Simulation summary

According to hybrid DFT (HSE06), the Y_Ge-Y_Ge complex in hexagonal GeO2 (charge -1, spin 1/2, about C1 symmetry) (remark: this charge is never the stable one) has a total spin-up minus spin-down population of the Ge atoms of -0.02 electrons, a total spin-up minus spin-down population of the O atoms of 1.02 electrons and a total spin-up minus spin-down population of the Y atoms of 0.00 electrons.